Simulation summary

InGaZnO4 quenched into the amorphous state at 270 K ps⁻¹, O atom (neighbours Ga at 1.95 Å (which has 4 O), Ga at 1.99 Å (5 O), Zn at 2.01 Å (4 O), In at 2.23 Å (5 O)), defect-free, melt-quenched sample 4, broadened by 1 eV, energy scale aligned to the experimental peak of ZnO by r2SCAN with a full core hole (remark: such values missed their lab check; a learned potential made the glass) → rising-edge energy at 0.25 Mb in the O K-edge absorption spectrum 532.32 eV, absorption-weighted mean photon energy ⟨E⟩ at the O K edge from 528 to 548 eV 538.82 eV, 1st peak energy in O K-XANES (of 3 peaks) 533.9 eV, position of the 2nd of 3 oxygen K-edge absorption peaks 539.8 eV, energy of the 3rd of 3 absorption maxima at the oxygen K edge 545.6 eV